{"compound": "hydroxylated (101) face of α-cristobalite SiO₂ with 4.9 OH nm⁻² present as single silanols", "system": "band of the antisymmetric C-H stretch of CH3 bonded to Si (6 modes per cell) at the reacting site before the step O-SiMe3* + AlCl3 → O-AlCl2* + SiMe3Cl (earlier: SiMe3(NMe2) binds at O-H and loses NMe2 as HNMe2), cell area 1.6 nm²", "method": "DFT (PBEsol)", "remark": "not checked against measurements; rough, from few k-points", "IR intensity per cell summed over both in-plane directions [km/mol]": 15}
{"compound": "an O vacancy with added H near the interface of SiO2 on the polar faces of 4H-SiC", "system": "0.7 Å into the amorphous SiO2 from interface 2, the C face, (000-1), of 4H-SiC against SiO2", "method": "hybrid DFT (HSE06)", "remark": "one site in one model; not checked against measurements", "hydrogen binding energy (positive when bound, relative to the free atom) for a charge-conserving reaction at q = +1 [eV]": 4.37, "hydrogen binding energy (positive when bound, relative to the free atom) for a charge-conserving reaction at q = 0 [eV]": 2.27, "hydrogen binding energy (positive when bound, relative to the free atom) for a charge-conserving reaction at q = -1 [eV]": 3.53, "energy required to remove the bound H as a free atom when the Fermi level lies at the 4H-SiC valence band maximum (VBM) [eV]": 3.71, "hydrogen binding energy referenced to the isolated atom (Fermi energy at the center of the 4H-SiC bandgap, positive if favorable) [eV]": 2.27, "Eb vs. free H atom (EF = Ec of 4H-SiC, > 0 if bound) [eV]": 2.69}
{"compound": "Si₃N₄ on polar-face Al₀.₂₅Ga₀.₇₅N", "system": "N atom (bonded to 2 Al at 1.80 to 1.81 Å and 1 Ga at 1.84 Å; 0.0 Å from the defect's centre; 0.9 Å into the Al0.25Ga0.75N from the interface at the N face (000-1) of Al0.25Ga0.75N) at an N dangling bond (backed by two Al and one Ga) (charge -1; 0.9 Å into the Al0.25Ga0.75N from the interface at the N face (000-1) of Al0.25Ga0.75N) in a stack", "method": "r2SCAN ΔSCF on HSE06 geometries", "remark": "atoms' shifts narrowly missed their lab check; one small model of the interface", "EB(N 1s, with defect) − EB(N 1s, same atom without defect) [eV]": -2.93}
{"compound": "amorphous In-Zn-O with In:Zn = 2:1", "system": "O atom (bonded to 3 In; 3.72 Å from the defect) at two interstitial H from a split H2 (charge 0; as one H on metal and a hydroxyl; the metals nearest to either H are Zn at 1.6 Å, Zn at 2.4 Å, In at 2.5 Å, Zn at 2.6 Å and In at 2.7 Å)", "method": "DFT (r2SCAN)", "remark": "such values missed their lab check; a learned potential made the glass", "oxygen-17 quadrupolar coupling C_Q [MHz]": 5.64, "electric field gradient asymmetry parameter": 0.21}
{"compound": "ordered Mg₀.₇₅Cd₀.₂₅Te", "space_group": "P4̄3m", "system": "point defect Wᵢ, ordered alloy", "method": "r2SCAN+rVV10", "dNN(W–Te) at q = +3 [Å]": 2.98, "dNN(W–Cd) at q = 0 [Å]": 2.69}
{"compound": "ScF₃(100) at its fivefold site", "system": "reaction Sc* + 3 F* + DME(g) → Sc vacancy + ScF3(DME)(g) (DME = 1,2-dimethoxyethane) at a top Sc atom (originally bonded to 5 F), 1.62 nm² surface cell", "method": "rev-vdW-DF2//r2SCAN+rVV10", "remark": "not checked against measurements; includes a rearrangement of the surface; the vacancy's form may be peculiar to r2SCAN+rVV10", "ΔE_rxn per atom removed (overall reaction) [eV]": 3.26}
{"compound": "reaction MoOCl4(g) + 3 SiH4(g) → MoSi2(s) + SiCl4(g) + 5 H2(g) + H2O(g)", "method": "RPBE//rev-vdW-DF2", "remark": "this method missed its lab check, putting depositions too far uphill", "reaction energy without zero-point or thermal corrections [eV]": -3.47, "thermodynamic driving force as ΔG of reaction at 200 °C, each gas at 1 bar [eV]": -4.83, "thermodynamic driving force as ΔG of reaction at 300 °C, each gas at 1 bar [eV]": -5.11, "thermodynamic driving force as ΔG of reaction at 400 °C, each gas at 1 bar [eV]": -5.40}
{"compound": "surface reaction TiF₄* + Al* ⟶ TiF₃* + AlF* over Al-terminated Al₃Ti(110) with 17.1 nm⁻² of preadsorbed Al", "system": "surface cell area 1.4 nm²", "method": "rev-vdW-DF2", "remark": "a structure isn't fully relaxed; the surface itself rearranges; the barrier may be too low, as DFT didn't follow the whole path; DFT didn't follow the whole path", "Ti-F separation at the saddle point for the dissociating bond [Å]": 1.95, "F-Al bond length in the transition state (forming bond) [Å]": 3.69, "transition-state imaginary-mode wavenumber with immobile slab atoms, sign dropped [cm^-1]": 28, "Bader charge on the adsorbate in the transition state (net) [e]": -0.93, "zero-point energy contribution to the forward activation barrier [eV]": -0.01}
{"compound": "Al at the coincidence boundary between Rh (111) and hexagonal wurtzite AlN (0001̄) terminated by N", "system": "areal solute density 1/0.75 nm⁻², commensurate 4:3 surface cells, θ = 30°, ε(AlN) = -0.1%, -0.1%", "method": "DFT (r2SCAN)", "remark": "not checked against measurements; an idealized interface, with no sites tried inside the AlN", "minimum segregation energy over all sites, relative to a substitutional site in bulk Rh (negative if bound) [eV]": -0.25}
{"compound": "4H-silicon carbide", "system": "Ti_Si-F_C, 4H polytype, charge +3, on the C site with 4 Si at 1.88 to 1.90 Å and the Si site with 4 C at 1.88 to 1.89 Å, atom: F with 3 Si at 1.92 to 2.36 Å and 1 Ti at 2.02 Å, part of the defect", "method": "r2SCAN ΔSCF", "remark": "such values missed their lab check, which had only other elements", "F 1s core-level binding energy shift relative to substitutional F on the C site in charge state +1 [eV]": 1.41, "F 1s initial-state CLS vs. F_C (q = +1) [eV]": 1.75, "final-state relaxation contribution to the F 1s BE shift (reference: F on the C sublattice at charge +1) [eV]": -0.34}
{"compound": "aniline adsorbed on fluorinated α-Al2O3(0001), with 5.1 terminal F and 5.1 bridging F per nm²", "system": "coverage 0.73 per nm², intact", "method": "r2SCAN+rVV10", "shortest N-Al bond length between adsorbate and surface [Å]": 1.99, "N-H(ads)···F hydrogen bond length (shortest, H···F) [Å]": 1.92, "largest-magnitude change in C-N bond length on adsorption (signed) [Å]": 0.089, "largest-magnitude change in N-H bond length on adsorption (signed) [Å]": 0.015, "largest change in C–C bond distance upon adsorption [Å]": -0.011}
{"compound": "amorphous In-Ga-O with In:Ga = 1:2", "system": "Ga atom (neighbours O at 1.85, 1.94, 2.05 and 2.05 Å; H at 1.72 Å; nearest metal Ga at 2.96 Å; 1.72 Å from the defect) at an O vacancy holding one H (charge +1; as H on metal; the missing O was bonded to 1 In and 2 Ga; nearest metals Ga at 1.9 Å, In at 2.3 Å, Ga at 2.5 Å, Ga at 2.8 Å and Ga at 3.5 Å)", "method": "r2SCAN ΔSCF", "remark": "not checked against measurements; a learned potential made the glass; without the cell's charged background, about 0.2 eV higher per unit of positive charge", "Ga 2p chemical shift in binding energy, referenced to the average of all Ga sites in the defect-free film [eV]": 0.24}
{"compound": "reaction Rh(EtCp)(chd)(g) + 17/2 H2(g) → Rh(s) + C6H6(g) + 7 CH4(g)", "system": "chd: 1,3-cyclohexadiene", "method": "optB88-vdW//rev-vdW-DF2", "remark": "this method missed its lab check, putting depositions too far uphill", "reaction energy without zero-point or thermal corrections [eV]": -7.44, "thermodynamic driving force as ΔG of reaction at 200 °C, each gas at 1 bar [eV]": -5.96, "thermodynamic driving force as ΔG of reaction at 300 °C, each gas at 1 bar [eV]": -5.89, "thermodynamic driving force as ΔG of reaction at 400 °C, each gas at 1 bar [eV]": -5.79}
{"compound": "amorphous GeS2", "system": "one CO molecule, at one cell's bottleneck, centred 2.46 Å from the nearest atom of the undisturbed glass, closest contact O to S 3.00 Å, at the transition state", "method": "r2SCAN+rVV10", "remark": "a learned potential made the glass", "net charge of the molecule from Bader analysis [e]": -0.04, "bond length of the molecule [Å]": 1.136, "maximum host-atom displacement [Å]": 0.77, "glass strain energy [eV]": 0.33}
{"compound": "TaSi₂ (tantalum disilicide)", "space_group": "P6₂22", "system": "point defect Re_Ta, Δμi ≤ 0 and vacancy E_f ≥ 0 as the only bounds on the rich limits, no limits from other compounds", "method": "RPBE on r2SCAN geometries", "remark": "not checked against measurements", "solution energy of Re under Ta-rich conditions, relative to bulk Re [eV]": 0.82, "solution energy of Re under Si-rich conditions, relative to bulk Re [eV]": -0.52}
{"compound": "Al-Ti compound Al₂Ti", "space_group": "Cmmm", "system": "V_Al-Cᵢ, vacancy on the 2d Al site, in a hole beside the vacant site, with the a axis shorter than b", "method": "DFT (r2SCAN)", "remark": "probably only metastable against splitting into two defects", "Ω_rel (supercell size: 216 sites) [Å³]": 3.9, "shortest defect–Al distance [Å]": 1.95, "d(C–vac) [Å]": 2.02, "Bader charge on the C point-defect atom [e]": -2.87}
{"compound": "interstitial oxygen near the HfSiO₄/Si(001) heterointerface", "system": "0.5 Å into the Si from interface 2, the lower (001) face of Si against HfSiO4, bonded to 2 Si at charge 0", "method": "DFT (r2SCAN)", "remark": "one site in one model; shallow levels aren't counted", "most stable charge state over the full Si bandgap [e]": 0.00}
{"compound": "MoN (molybdenum mononitride)", "space_group": "Pnma", "system": "solute Cd atoms, Δμi ≤ 0 and vacancy E_f ≥ 0 as the only bounds on the rich limits, no limits from other compounds", "method": "optB86b-vdW on r2SCAN geometries", "remark": "not checked against measurements; the perfect host can distort, which makes this less sure; this route is in doubt", "Q_int (equilibrium, Mo-rich, from the most stable site) [eV]": 10.17, "Q_int (equilibrium, N-rich, from the most stable site) [eV]": 11.24}
{"compound": "the reaction AlCpI2* → AlI2* + (Cp)* on Al-terminated Ni2Al3(10-11)", "method": "harmonic transition-state theory on RPBE//rev-vdW-DF2", "remark": "an adsorbate's ring lies on the surface, and has nearly left its metal", "log10 kf(200 °C) in s⁻¹": 6.1, "log10 kf(300 °C) in s⁻¹": 7.3, "log10 kf(400 °C) in s⁻¹": 8.2}
{"compound": "monoclinic zirconia", "system": "Nb_Zr-F_O, charge +1, spin 1/2, on the O site with 3 Zr at a mean 2.09 Å, about C1 symmetry, nucleus: Zr with 7 O at 2.05 to 2.26 Å, 3.4 Å from the atom with the most spin", "method": "r2SCAN on HSE06 geometries", "remark": "hardly checked against measurements for such a metal; the isotropic part is numerically unsure by about 3 MHz; the isotropic part lacks core polarization; in a test radical the isotropic part was over 25% off the all-electron value", "isotropic component of the ⁹¹Zr hyperfine tensor [MHz]": -9.86}
{"compound": "a shorted capacitor of wurtzite AlN (0001) between Al(111) electrodes", "system": "8 cation planes thick, fcc Al strained to fit the film, abrupt single-domain model, polarized from bottom to top, with one N vacancy in the layer of cation plane 4 from the bottom, one per 58 Å², neutral cell, planes counted from the interface that the polarization points away from", "method": "r2SCAN+rVV10", "remark": "not checked against measurements; an electrode reconstructed", "defect-induced band-edge shift in cation plane 1 (referenced to EF) [eV]": -0.43, "defect-induced band-edge shift in cation plane 2 (referenced to EF) [eV]": -0.84, "defect-induced band-edge shift in cation plane 3 (referenced to EF) [eV]": -1.22, "defect-induced band-edge shift in cation plane 4 (referenced to EF) [eV]": -1.52, "defect-induced band-edge shift in cation plane 5 (referenced to EF) [eV]": -1.08, "defect-induced band-edge shift in cation plane 6 (referenced to EF) [eV]": -0.73}
{"compound": "freestanding ZrO₂ membrane with (101) faces and 6 cation layers, derived from the tetragonal P42/nmc polymorph", "system": "indexed on a 3.6 × 3.6 × 5.2 Å cell, with 2 H2O taken up on each face, doped with 1 Si for Zr per 45 Å² cell, dopants in the outermost cation layer", "method": "r2SCAN+rVV10", "remark": "not checked against measurements", "average ECN of Si": 4.0, "average Si bond length [Å]": 1.666, "avg. Si partial charge (Bader) [e]": 3.21, "change in bond vectors far from the dopant atoms (mean) [Å]": 0.02}
{"compound": "wurtzite-structure ZnS with 8.33% of its cation sites occupied by Ca", "system": "fully relaxed, one Zn₄₄Ca₄S₄₈ SQS, uniform switching through the layered hexagonal (P6_3/mmc) structure", "method": "HSE06 on r2SCAN+rVV10 geometries", "remark": "not checked against measurements", "ΔEsw (switching barrier) [meV per formula unit]": 281.0}
{"compound": "Ge(001)-(2×1):H surface, apart from the reacting sites", "system": "reaction SiH2Cl* + H* → SiH2* + HCl(g) (elimination from an adsorbed fragment; the group's Cl leaves with the other site's H) at the two atoms of one dimer (Ge-SiH2Cl and Ge-H), 2.56 nm² surface cell", "method": "rev-vdW-DF2//r2SCAN+rVV10", "remark": "not checked against measurements; the path's product lies well above the lowest", "reaction energy to the separated products [eV]": 2.29, "reaction energy, final state = products on the surface before desorption [eV]": 2.08, "desorption energy of the volatile product [eV]": 0.21}